Calculated properties

At the r2SCAN+rVV10 with HSE06 band edges level, the tetragonal Cu2ZnSiTe4 (001)/orthorhombic Sb2Se3 (100) heterointerface shows a hole barrier from Cu2ZnSiTe4 into Sb2Se3 of 1.11 eV and an electron barrier from Sb2Se3 into Cu2ZnSiTe4 of 0.645 eV.
According to r2SCAN+rVV10 with HSE06 band edges, Amm2 BaTiO3(010) on Pbam Bi2Al4O9(010) has a hole barrier from BaTiO3 into Bi2Al4O9 of 0.318 eV and an electron barrier from Bi2Al4O9 into BaTiO3 of -0.0262 eV.